DFT results

Q: What does HSE06 give for FrLiWO4 (space group I-4)?
A: The calculated least direct gap is 5.92 eV and the calculated band gap with spin-orbit coupling is 5.91 eV.

Task: estimate the HSE06 result for WSe6ICl6 (space group P-1).
Answer: calculated least direct gap 1.28 eV